{"formula": "SmRh", "sg": "Pm-3m", "case": "(2 2 1) facet", "xc": "r2SCAN meta-GGA", "vacuum work function [eV]": 2.99}
{"formula": "Sn2O3", "sg": "R-3", "case": "(0001) surface", "xc": "DD-RSH-CAM, as a correction to r2SCAN+rVV10", "depth of the DD-RSH-CAM conduction band minimum below the vacuum level [eV]": 2.03, "IP (DD-RSH-CAM, most stable surface) [eV]": 5.90}
{"formula": "Sc4C3", "sg": "I-43d", "case": "(1 0 0) facet", "xc": "r2SCAN+rVV10", "vacuum work function [eV]": 2.67}
{"formula": "Mg8Cd15SnS24", "sg": "P1", "case": "gap: own, wavelength: 589, thickness: 500", "xc": "r2SCAN with independent particles and r2SCANh's gap, where absorption reaches 1 per μm", "remark": "by direct transitions alone, 0.45 eV above the indirect gap", "photon energy at which the absorption coefficient reaches 1 μm⁻¹ [eV]": 2.21}